Calculated properties

Ba3SrAu2O (barium strontium gold oxide) [No. 71]
functional: r²SCAN
mean interatomic distance between strontium and its 2 nearest neighbouring atoms: 2.496 angstrom

BaSrSb2H2 [No. 1]
functional: GGA-PBEsol
mean interatomic distance between strontium and its 2 nearest neighbouring atoms: 2.655 angstrom